First-principles data

- NbMo3CN3 [P3m1]: r2SCAN ΔH_f -0.56 eV per atom